First-principles data

Task: estimate the HSE06 result for hcp iridium (biaxially strained by +1.2% in the (11-20) plane) (remark: without LO-TO splitting).
Answer: highest optical phonon frequency at Γ 176 cm⁻¹

Q: What does r2SCAN give for tetragonal RuNbTa<sub>2</sub> (space group P4/mmm) (biaxially strained by -2.25% in the (100) plane) (remark: without LO-TO splitting)?
A: The highest optical phonon frequency at Γ is 268 cm⁻¹.

Task: estimate the r2SCAN result for trigonal Hg<sub>3</sub>MgTe<sub>4</sub> (space group P3m1) (remark: without LO-TO splitting).
Answer: highest optical phonon frequency at Γ 249 cm⁻¹

Q: What does PBEsol give for VPd (space group Pmma) (-0.75% uniaxial strain along [100]) (remark: without LO-TO splitting)?
A: The highest optical phonon frequency at Γ is 251 cm⁻¹.